DFT results

tetragonal CrGeNi₆ (space group No. 123) by MACE-MPA-0 (machine-learned potential) → formation energy -0.13 eV per atom
MnCN2 (space group P63/mmc) by PBEsol (remark: not the ground state) → formation energy 0.05 eV per atom
tetragonal Nb₂SnTi (space group No. 131) by r2SCAN → formation energy -0.25 eV per atom
tetragonal Ba₂GeO₄ (space group No. 139) by LAK (remark: doubtful: it includes the strain energy of another functional's geometry) → formation energy -2.59 eV per atom
SrCa2Tl4O9 (space group R32) by MACE-MPA-0+D3(BJ) (machine-learned potential) → formation energy -1.67 eV per atom
ZnBi2Se4 (space group R3m) by vdW-DF3-opt2 (remark: doubtful: it includes the strain energy of another functional's geometry) → formation energy -0.28 eV per atom
trigonal F₆GaSnTl (space group No. 143) by rev-vdW-DF2 → formation energy -2.41 eV per atom
cubic Cl₆K₂Sn by r2SCAN → formation energy -1.70 eV per atom; vs measured: formation enthalpy -1.748 eV/atom (single crystal, 298 K)
tetragonal Ga₅N₂P₂Sb (space group No. 119) by HSE06 (remark: doubtful: it includes the strain energy of another functional's geometry) → formation energy -0.14 eV per atom
Cu2TeS (space group Cmc21) by PBEsol → formation energy -0.03 eV per atom
orthorhombic Co₂YZn (space group No. 51) by PBEsol → formation energy -0.24 eV per atom
In4SeS2 (space group R-3m) by r²SCAN+SOC (remark: doubtful: it includes the strain energy of another functional's geometry) → formation energy -0.49 eV per atom
monoclinic Pt₁₀TiZr (space group No. 12) by r2SCAN → formation energy -0.71 eV per atom
tetragonal AgAuBi₂Sr₂ (space group No. 115) by r2SCAN → formation energy -0.72 eV per atom
tetragonal Au₈Rh (space group No. 139) by PET-OMat-S (machine-learned potential) → formation energy 0.04 eV per atom
hexagonal FeIn₅Y₃ (space group No. 189) by MACE-MPA-0 (machine-learned potential) (remark: not the ground state) → formation energy -0.35 eV per atom
cubic MoReTa₂ (space group No. 225) by LDA → formation energy -0.33 eV per atom
orthorhombic Na₂Ni₃O₄ (space group No. 71) by r2SCAN → formation energy -1.29 eV per atom
tetragonal Ge₄HfTi₅ (space group No. 83) by LDA (remark: doubtful: it includes the strain energy of another functional's geometry) → formation energy -0.72 eV per atom
AlMoN2 (space group Pmma) by MACE-MPA-0 (machine-learned potential) → formation energy -0.59 eV per atom
tetragonal FeVW (space group No. 129) by TM (remark: doubtful) → formation energy -0.06 eV per atom
tetragonal Bi₃NiRh₄Sr₂ (space group No. 115) by mBEEF (remark: doubtful: it includes the strain energy of another functional's geometry) → formation energy -0.42 eV per atom
orthorhombic HfNbSn₂TaZr (space group No. 39) by r²SCAN+SOC → formation energy -0.38 eV per atom
hexagonal In₂MgS₄ (space group No. 186) by r²SCAN+rVV10 (remark: doubtful: it includes the strain energy of another functional's geometry) → formation energy -0.99 eV per atom